DFT results

Compound  Space group  Theory  Median phonon energy weighted by contribution to the resistivity at 77 K [meV]
MgCu2-type SrAl2  Fd-3m  r²SCAN  18
tetragonal lanthanum osmium germanide LaOsGe3  I4mm  r²SCAN  12
orthorhombic SmIrIn2 intermetallic  Cmcm  r²SCAN  9.1
TiMo2AlC2 MAX phase  -  r²SCAN  21
L12 ZrRh3  Pm-3m  r²SCAN  18
rhombohedral nickel indium selenide Ni3In2Se2  R-3m  r²SCAN  10
hexagonal strontium calcium gallium silicide SrCaGa2Si2  P6_3/mmc  r²SCAN  7.1
orthorhombic Zr3Ga5 intermetallic  Cmcm  r²SCAN  14